Calculations on Ag5BiF8 (I-4m2) with DFT-r2SCAN (remark: has imaginary modes) yield a highest polar longitudinal frequency of 339 cm-1.
With DFT-r2SCAN, we obtain for Ga2ZnSe2S2 (C2, #5) a highest polar longitudinal frequency of 367 cm-1.
Calculations on CdSiP2 (I-42d, #122) with DFT-r2SCAN yield a highest polar longitudinal frequency of 503 cm-1.
Calculations on AmI2 (americium iodide) (P21/c, #14) with r²SCAN+rVV10 and HSE06 yield a highest polar longitudinal frequency of 122 cm-1.
Calculations on Pb2SmAl3O8 (Pn-3m) with DFT-r2SCAN yield a highest polar longitudinal frequency of 945 cm-1.
With r²SCAN+U and HSE06, we obtain for orthorhombic MnLiO2 a highest polar longitudinal frequency of 769 cm-1.
Calculations on Rb3SiF7 (P4/mbm, #127) with DFT-r2SCAN yield a highest polar longitudinal frequency of 783 cm-1.
Calculations on AgCu2F6 (P21/c) with r²SCAN and HSE06 yield a highest polar longitudinal frequency of 598 cm-1.